First-principles data

We ran BEEF-vdW on a neutral H interstitial defect in YZr₃N₄ (Cmmm, No. 65) (32-atom simulation cell) and found that its electronic density of states near the Fermi level (within about 0.4 eV) is 0.289 states/eV per atom.
When rutile-type RuO₂ is calculated with HSEsol, the calculated bandgap is 0.00 eV. When RuO2 (P42/mnm) is measured, the band gap is 0 eV (rutile, metallic, no gap).
We ran r2SCAN meta-GGA on the (11-20) surface of GdTlSe2 (R-3m) (6.2 Å film) (remark: doubtful: it includes the strain energy of another functional's geometry) and found that its surface energy σ is 0.72 J/m^2.
When CrZn₄(110) surface (I4/m, No. 87) (thickness t = 8.4 Å) is calculated with HSE12s, the WF is 3.97 eV.
We ran DFT (PBEsol) on MgCd₂ZnTe₄ (Cm, No. 8) and found that its electron effective mass is 0.09 m_0.
We ran MACE-MPA-0 (machine-learned potential) on a neutral P vacancy in BaPdP (P-6m2) (24-atom cell, from the pure elements) and found that its defect formation enthalpy ΔHf is 1.87 eV.
We ran r2SCAN meta-GGA on Al-site Ge (next to 4 Ag and 8 Al) in Ag₆Al₅ (Cm, No. 8) (1/15 substitution) and found that its cell length a is 14.77 Å, its cell length b is 2.950 Å, its lattice parameter c is 8.364 Å, its ⟨dNN⟩ (dopant site, 12-fold coordination) is 2.870 Å and its change in average atomic volume is 0.420 %.
When a neutral Ne interstitial defect in ZrWO₄ (I4₁/amd, No. 141) (24-atom supercell, elemental reference states) is calculated with r²SCAN+SOC (remark: doubtful: it includes the strain energy of another functional's geometry), the defect formation enthalpy ΔHf is 3.51 eV.
When Pb₂FeTaO₆ (Amm2, No. 38) is calculated with r2SCAN meta-GGA (remark: not the ground state), the cell length a is 8.040 Å, the cell length b is 5.685 Å and the lattice parameter c is 5.743 Å.
We ran r2SCAN meta-GGA on In₂GaAlPAs₃ (Fmm2, No. 42) and found that its mean Ga–neighbor distance (4 nearest neighbors) is 2.446 Å.
When Cu-site Li (site 2 of 2) in β-Cu₃V₂O₈ (1/6 substitution) is calculated with PBEsol+DMFT (remark: not the ground state), the largest persistent d-electron local moment in the paramagnet is 0.934 μ_B and the largest instantaneous d-shell magnetic moment is 1.009 μ_B.
When La₃ZnIn₂ (P4/mmm, No. 123) is calculated with DFT (PBEsol), the elastic constant C33 is 66.24 GPa, the elastic constant C44 is 39.64 GPa, the Poisson's ratio (Hill) is 0.306, the speed of sound (longitudinal, polycrystalline) is 3.431 km/s, the polycrystalline shear wave velocity is 1.812 km/s and the ΘD (elastic) is 198.7 K.